When MnCrO4 (Cmmm) is calculated with DFT-r2SCAN, the largest atomic magnetic moment is 2.43 μ_B, the Js is 0.00 T, the modulus of the electron spin polarization P(EF) is 0.0 % and the FM stabilisation energy against the most favourable competing order is -14 meV per magnetic atom. In the lab, Mn0.5Cr0.5O2 (alloy, orthorhombically distorted rutile, CaCl2 type, Pnnm) shows a saturation moment per atom of 0.107 μB.

When MgCrF6 (R-3) is calculated with r2SCAN+U, the computed min. direct gap is 1.22 eV.

When Y6Ni2Pb (Immm) is calculated with DFT-r2SCAN, the atomic volume is 26.1 Å³ per atom.

When WB6 (Pm-3m) is calculated with DFT-r2SCAN, the density ρ is 6.07 g cm⁻³, the energy above the convex hull of competing phases is 1011 meV per atom, the cohesive energy Ec is 5.61 eV per atom and the total density of states (TDOS) at EF is 0.23 per eV per atom.

When CsBaF3 (R3c) is calculated with r2SCAN0, the computed min. direct gap is 8.79 eV, the density ρ is 4.40 g cm⁻³ and the energy above the convex hull of competing phases is 62 meV per atom.

We ran DFT-r2SCAN on Nb2Be15Ga2 (R-3m) and found that its formation energy from the elements is -0.13 eV per atom.

We ran r2SCAN+U on LiSr2NiO4 (I4/mmm) (remark: the crystal is unstable) and found that its decomposition energy per O2 released is 0.47 eV per molecule.

When KNbS2 (P6_3/mmc) is calculated with DFT-HSE06, the computed bandgap energy is 1.09 eV.

When Li2PbGeS4 (I-42m) is calculated with DFT-HSE06, the computed min. direct gap is 3.09 eV.

We ran r2SCAN+rVV10 on KMnFeS3 (C222_1) and found that its magnetization M is 0.00 μB/atom.

When Fe2CrO4 (Cmc2_1) is calculated with r2SCAN+U, the formation energy from the elements is -1.81 eV per atom.

When Rb4K2Kr3Te3 (I4/mmm) is calculated with DFT-r2SCAN, the density ρ is 3.62 g cm⁻³, the energy above the convex hull of competing phases is 40 meV per atom and the cohesive energy Ec is 1.85 eV per atom.

We ran r2SCAN+U on Rb13Fe4O17 (P-1) and found that its magnetization M is 0.32 μB/atom.

We ran DFT-r2SCAN on NiPd (P4/nmm) and found that its atomic volume is 12.9 Å³ per atom.

When B2C13N2 (Pc) is calculated with r2SCAN+rVV10, the atomic volume is 8.8 Å³ per atom.

When Li3LaP2 (P-3m1) is calculated with DFT-r2SCAN, the formation energy from the elements is -1.16 eV per atom.